Calculated properties

Q: What does r2SCAN ΔSCF on r2SCAN+rVV10 geometries give for an N atom (in ClH3NSi; bonded to 2 H and Si; accepting an H bond from O, donating an H bond to O) of the adsorbed product of the step O-SiHCl2* + NH3 → O-SiHCl(NH2)* + HCl (earlier: SiHCl3 binds at O-H and loses Cl as HCl) on α-cristobalite SiO2(101) with 4.9 single silanols per nm² (coverage 0.61 per nm²) (remark: its lab check passed, but had no case like this; the product may have lower forms)?
A: The BE(N 1s) relative to E_vac of the surface prior to adsorption (single-line experimental calibration) is 404.98 eV.

Task: estimate the r2SCAN ΔSCF on r2SCAN+rVV10 geometries result for an N atom (bonded to O and Co) of intact adsorbed Co(CO)3(NO) on hydroxyl-covered monoclinic HfO₂(-111) with OH densities of 2.3 nm⁻² (terminal) and 2.3 nm⁻² (bridging) (coverage = 0.76/nm2) (remark: its lab check passed, but had no case like this; a bond of the surface opens).
Answer: BE(N 1s) relative to E_vac of the surface prior to adsorption (single-line experimental calibration) 405.60 eV

Task: estimate the HSE06 ΔSCF on r2SCAN+rVV10 geometries result for a surface N atom (bonded to 2 Si, and to Ge of the adsorbate; 0.3 Å below the adsorbate-free surface's top heavy atom) beside reacted GeH4 (split into GeH3 (on N and Si) and H (on Si)) on bare (0001) β-Si₃N₄ (coverage = 0.67/nm2) (remark: its lab check passed, but had no case like this; the surface is metastable, as it has a lower form; other products may be lower).
Answer: BE(N 1s) relative to E_vac of the surface prior to adsorption (single-line experimental calibration) 403.52 eV and N 1s binding energy shift relative to the substrate peak 0.86 eV

Q: What does RPBE ΔSCF on r2SCAN+rVV10 geometries give for an N atom (in C2H6N; bonded to 2 C, and to Ti of the surface) of the adsorbed product of the step ZrCp(NMe2)3 → Zr(C5H5)(NMe2)2* + NMe2* on clean TiN(100) (coverage = 0.86/nm2) (remark: its lab check passed, but had no case like this; the program warned about the relaxation's electronic state; the product may have lower forms; the hole is probably overscreened in this small cell)?
A: The N 1s core-level binding energy relative to EF (calibrated against one experimental peak) is 397.91 eV and the N 1s binding energy shift relative to the substrate peak is 0.69 eV.